Simulation summary

Q: What does DFT-HSE06 give for Cs₃Rb₂LiSb₂ (cesium rubidium lithium antimonide) in R-3m, rhombohedral?
A: The theoretical smallest direct gap is 1.665 eV.

Task: estimate the DFT-PBEsol result for HgMgSe<sub>2</sub> in P-4m2 ((001)-plane biaxial strain: +3.6%, cell clamped out of plane).
Answer: theoretical smallest direct gap 0.430 eV

Task: estimate the DFT-r2SCAN result for tetragonal MgLi₂SiTe₄ in No. 121 (ε_[100] = -2%, uniaxial).
Answer: theoretical smallest direct gap 1.788 eV

Q: What does rev-vdW-DF2 give for Ba<sub>2</sub>HgO<sub>3</sub> in R-3m?
A: The theoretical smallest direct gap is 2.389 eV.

Task: estimate the vdW-DF2 result for AlNbO<sub>4</sub> in P2/c.
Answer: theoretical smallest direct gap 3.146 eV

Q: What does HISS give for Ga<sub>2</sub>GeMgN<sub>4</sub> in Pmm2?
A: The theoretical smallest direct gap is 3.334 eV, the hole mass (harmonic mean over directions) is 1.148 m_e, the shear modulus (Hill average) is 106.7 GPa, the Young's modulus (Hill average) is 269.3 GPa, the Poisson's ratio (Hill average) is 0.262 and the longitudinal speed of sound in a polycrystal is 7.877 km/s.

Q: What does DFT-HSE06 give for GaAlAsSb in Pmc21 (+1% biaxial strain in the (100) plane, other dimensions held)?
A: The theoretical smallest direct gap is 0.788 eV, the energy relative to the unstrained cell is 2.498 meV/atom and the mean in-plane stress, positive in tension is 1.511 GPa.

Task: estimate the DFT-HSE06 result for SbScSe<sub>3</sub> in P2<sub>1</sub>/m.
Answer: theoretical smallest direct gap 1.438 eV

Task: estimate the DD-PBE0 result for GeO<sub>8</sub>Sn<sub>3</sub> in P-4m2.
Answer: theoretical smallest direct gap 4.325 eV

Task: estimate the DFT-HSE06 result for AsCa<sub>2</sub>Cu<sub>2</sub>P in P-6m2 (+0.8% [1-100] uniaxial strain).
Answer: theoretical smallest direct gap 1.394 eV, energy relative to the unstrained cell 0.612 meV/atom and uniaxial stress, positive in tension 1.256 GPa

Task: estimate the mTASK result for NbO<sub>3</sub>Rb in R3m.
Answer: theoretical smallest direct gap 4.516 eV

Task: estimate the HISS result for Ga5P3Sb2 in R3m.
Answer: theoretical smallest direct gap 0.649 eV

Q: What does DFT-HSE06 give for CdPb<sub>3</sub>S<sub>2</sub>Se<sub>2</sub> in R-3m?
A: The theoretical smallest direct gap is 1.081 eV.

Q: What does DFT (LDA) give for Ba2Y2O5 in C2/m?
A: The theoretical smallest direct gap is 2.969 eV.

Q: What does DFT-r2SCAN give for TiSi2O6 in P-31m?
A: The theoretical smallest direct gap is 2.856 eV.

Q: What does GW (G0W0 from r²SCAN) give for Hg<sub>2</sub>MgTe<sub>4</sub>Zn in P3m1 (+2.25% shear, axes [11-20] and [0001])?
A: The theoretical smallest direct gap is 0.841 eV.